Computed values

| Formula | Space group | Functional | Result |
|---|---|---|---|
| SrSc$_{2}$Zn$_{9}$ | R$\bar{3}$m | r2SCAN | unscreened plasma energy of free electrons 4.23 eV; least unscreened plasma energy over polarisations 3.82 eV; lowest plasmon 12.04 eV; plasmonic quality −ε1/ε2 at 633 nm 0.46; sunlight absorbed by an opaque piece 36 %; daylight through a 10 nm film 37 % |
| LaRhIrGa2 | I-4m2 | r2SCAN | unscreened plasma energy of free electrons 4.41 eV; least unscreened plasma energy over polarisations 3.43 eV; lowest plasmon 6.34 eV; sunlight absorbed by an opaque piece 43 %; daylight through a 10 nm film 24 %; width of hyperbolic range 0.00 eV |